DFT results

[r2SCAN-D4/SMD//B3LYP-D4] Ga-O bond cleavage by H3PO4 in aqueous solution in Ga(OH)2(H2O)-OZn(OH)(H2O)2 (a cluster model for In, Ga, Zn or Sn oxides such as IGZO or ITO), 3 additional explicit waters, etchant concentration 1 mol L⁻¹, via initial coordination of the entering ligand to the metal, not the lowest route located (remark: this method missed its lab check; the metal has fewer neighbors than in many solids, so may react far more easily than its film; the metal may hold too few waters; ωB97M-V's barriers on metals are below measured ones; forms with a further bridge, which can be much lower, were left out): ΔG‡(25 °C, largest rise from reactants or any earlier minimum) = 41.3 kJ mol⁻¹
[rev-vdW-DF2] Pd substituting for one Rh atom in the first layer of the Rh(110) surface (remark: this method missed its lab check on pure metals): substitution energy of Pd for Rh relative to bulk Pd and bulk Rh = -0.33 eV, ΔE_seg (this site minus the equivalent site at 5.2 Å depth) = -0.61 eV
[r2SCAN+rVV10] pristine GaAs(110), etch step (*AsCl)(*Cl)GaCl2 → the surface without it + GaCl3(g) (GaCl3 leaving; once the site has reacted with 3 Cl2), periodic slab with a lateral area of 1.35 nm² (remark: not checked against measurements; no saddle was found): reaction barrier = 1.10 eV, overall energy barrier (largest increase from any state to a subsequent one, including desorption) = 1.10 eV
[r²SCAN] Si (Fd-3m, no. 227), interstitial K at the full screw dislocation core, Burgers vector 1/2⟨110⟩, line along ⟨110⟩, core structure: glide set, reconstructed with a double period, one defect per 15.4 Å of line (remark: not checked against measurements): charge transition level ε(+1/-1) in the bulk, relative to the VBM = 0.56 eV
[r²SCAN] AlCo (Pm-3m, no. 221), biaxial tension, εxx = εyy, σzz = 0, z ⊥ (100) (remark: run without spin, though a magnetic state lies lower at the highest stress; past the first instability in r2SCAN): tension-positive in-plane direct stress along [010] at the highest stress reached = 35.8 GPa, in-plane normal stress perpendicular to [010] at maximum stress (tension positive) = 35.8 GPa, minimum Co–Co distance at maximum stress among atoms that are neighbors in the unstrained crystal = 2.59 Å, longest Co–Co bond length at peak stress (bonds as defined in the unstrained crystal) = 3.38 Å, minimum Al–Al distance at maximum stress among atoms that are neighbors in the unstrained crystal = 2.59 Å, longest Al–Al bond length at peak stress (bonds as defined in the unstrained crystal) = 3.38 Å
[detailed balance with unit sticking on r2SCAN+rVV10//rev-vdW-DF2] SiH3I on Co/Si-terminated CoSi2(110) (remark: the same calculation in rev-vdW-DF2 missed its lab check on binding energies): common logarithm of the desorption rate coefficient k_des in s⁻¹ at 200 °C = -1.3, common logarithm of the desorption rate coefficient k_des in s⁻¹ at 300 °C = 1.8, common logarithm of the desorption rate coefficient k_des in s⁻¹ at 400 °C = 3.9
[PBEsol] AlIr (Pm-3m, no. 221), randomly distributed substitutional Ti on Al sites, Al-site fraction 12%, overall site fraction 6.1/100 (remark: a cell changed shape, which a film might not allow): electronic density of states at the Fermi energy, N(EF) = 0.29 states/(eV atom)
[r2SCAN on r2SCAN+rVV10 geometries] bare GaN(10-10), surface N atom (bonded to 3 Ga, and to Si of the adsorbate; 0.1 Å above the adsorbate-free surface's top heavy atom; one of 2 alike) beside reacted Si2Cl6 (split into Cl4Si2 (on Ga and N) and 2 × Cl (on Ga)), coverage 1.01 per nm² (remark: other products may be lower): Bader charge on N in the ground state = -1.86 e, Bader charge on core-ionised N, counting the hole's positive charge = -1.50 e
[PBE0-D3(BJ)/SMD//B3LYP-D4 with no outer waters] the aqueous conversion of [Ce(H2PO2)(H2O)7]²⁺ (dodecahedral, doublet, ligand bound by 1 O) to [Ce(H2PO2)(H2O)6]²⁺ (pentagonal bipyramidal, doublet, ligand bound by 1 O), balanced by liquid water; ligand, in any protonation state: hypophosphite (remark: not checked against measurements): standard ΔG at 25 °C = 7.2 kJ mol⁻¹
[r2SCAN with semicore states] amorphous Ga-Zn oxide (Ga:Zn = 5:1), O atom (bonded to 3 Ga at 1.80 to 2.25 Å), defect-free, quenched sample 6 (remark: such values missed their lab check; a learned potential made the glass): ¹⁷O quadrupolar coupling constant C_Q = 4.97 MHz
[r2SCAN with semicore states] amorphous indium gallium oxide with an atomic In:Ga ratio of 2:1, In atom (bonded to 5 O at 2.07 to 2.23 Å), undefected host, quenched structure no. 5 (remark: such values missed their lab check, which had only other elements; a learned potential made the glass; the sign means little, as η is near 1): C_Q(¹¹⁵In) = 214 MHz
[HISS] N_O with added H near the a-Al2O3/a-In3GaZn2O8 interface, 6.9 Å from interface 1 on the amorphous In3GaZn2O8 side (remark: one site in one model; a metastable level in HSE06; the glass itself may hold the carrier; includes a wider rearrangement of the stack; its depth differs with its charge; the same calculation in HSE06 missed its lab check): (+3/+2) charge transition level above the VBM of amorphous In3GaZn2O8 = 2.38 eV